harmonic transition-state theory on rev-vdW-DF2 gives the bond-breaking step that turns adsorbed CH<sub>3</sub>CH<sub>2</sub>CH<sub>2</sub> into adsorbed CH<sub>3</sub>CHCH<sub>2</sub> plus hydrogen adatom on Co/Si-terminated CoSi(100) (remark: this method missed its lab check on barriers) a log10(k<sub>f</sub>/s⁻¹) at 200 °C of 6.8, a log10(k<sub>f</sub>/s⁻¹) at 300 °C of 8.0, a log10(k<sub>f</sub>/s⁻¹) at 400 °C of 8.8 and a 300 °C reverse rate constant per site at unit coverages, log10(k/s⁻¹) of 7.9.

TASK predicts that interstitial H near the Si(001)/Si<sub>4</sub>O<sub>5</sub>N<sub>2</sub> interface (Δz = 1.3 Å into Si from interface 1, 1 Si bonded in the +1 state, 1 Si in the -1 state) (remark: one site in one model; includes a wider rearrangement of the stack; a lower state of another sort isn't counted; not converged with the cell's size; its depth differs with its charge; the same calculation in HSE06 missed its lab check) has a U_eff (q = 0) of -0.97 eV.

detailed balance with unit sticking on rev-vdW-DF2 gives surface fragment Al(Me-amd)(CH<sub>3</sub>)<sub>2</sub> on the Al/Ni-terminated (110) face of NiAl (Me-amd: N,N'-dimethylacetamidinate) (remark: this method missed its lab check on binding energies) a common logarithm of the desorption rate coefficient k<sub>des</sub> in s⁻¹ at 200 °C of 7.3, a common logarithm of the desorption rate coefficient k<sub>des</sub> in s⁻¹ at 300 °C of 9.6 and a common logarithm of the desorption rate coefficient k<sub>des</sub> in s⁻¹ at 400 °C of 11.3.

r2SCAN gives interstitial hydrogen at a coherent (111) twin boundary in ZnSe (zinc(II) selenide) in F-43m (ortho-twin, in the +1 charge state) a net atomic charge of H from Bader analysis, lowest-energy site in the fault of -0.11 e, a nearest-neighbor distance of H at the most stable fault site of 1.474 Å, a Q<sub>Bader</sub>(H), far from the fault of -0.11 e and a nearest-neighbor distance of H far from the fault of 1.473 Å.

PBEsol predicts that a lone Ir atom adsorbed on Cu(110) with both in-plane lattice constants expanded by 3% (remark: not checked against measurements; the adatom is metastable, as it's lower once it enters or rearranges the surface) has an E<sub>a</sub> for hopping along the fast-diffusion direction of 0.526 eV, a hopping diffusion barrier along the second easiest direction of 2.101 eV and an exchange diffusion barrier with a surface atom of 0.334 eV.

r2SCAN predicts that Cd at the In position in InP (indium(III) phosphide) (charge state -1) has an isotropic on-site force constant of Cd of 6.0 eV/Å².

RPBE on rescaled PBEsol geometries predicts that a large two-dimensional adatom island on the (211) face of Mo (molybdenum) in Im-3m (unreconstructed, Wulff shape at 0 K from the step along [-111], the step along [01-1] (that of faces tilted towards (111)) and the step along [0-11] (that of faces tilted towards (100))) (remark: the same calculation in r2SCAN+rVV10 missed its lab check; not converged with the slab's thickness or the k-mesh) has an island width ratio w<sub>max</sub>/w<sub>min</sub> of 1.59, a total length of steps along [-111], normalized to the island perimeter of 55 %, a [01-1] step share of the island perimeter (step type of faces miscut towards (111)) of 22 % and a [0-11] step share of the island perimeter (step type of faces miscut towards (100)) of 22 %.

r2SCAN ΔSCF on HSE06 geometries predicts that the mean line of the regular Zn atoms inside the amorphous InGaZn4O7 in a stack of amorphous HfO<sub>2</sub>/amorphous InGaZn<sub>4</sub>O<sub>7</sub> heterostructure (remark: one small model of the interface) has a Zn 2p3/2 core-level binding energy referenced to the a-InGaZn<sub>4</sub>O<sub>7</sub> VBM (calibrated against one experimental line) of 1019.96 eV.